DFT results

vdW-DF3-opt2 predicts that the Cd$_\text{Pd}$ defect in CuPd$_2$Sc (P4/mmm) (substituted fraction x = 1/16) has a density of states within about 0.4 eV of the Fermi energy of 0.523 states/eV per atom.
GGA-PBEsol gives NiCuPd$_4$Co$_2$Fe$_8$ (I4/mmm) a density of states within about 0.4 eV of the Fermi energy of 0.928 states/eV per atom, a DOS spin polarization near E$_F$ of -47.46 %, a largest local spin magnetic moment μ$_{spin}$ of 2.704 μB and an excess enthalpy over a mechanical mixture of P4/mmm Fe$_4$CoPd$_2$Ni and P4/mmm Fe$_4$CoPd$_2$Cu of -0.874 meV/atom.
vdW-DF2 gives Hf$_3$Si$_2$ (P4/mbm) a density of states within about 0.4 eV of the Fermi energy of 0.696 states/eV per atom.
HSE12 predicts that the neutral V$_\text{Ru}$ defect in Ru$_2$YGeP (I4mm) (25-atom supercell) has a density of states within about 0.4 eV of the Fermi energy of 0.290 states/eV per atom.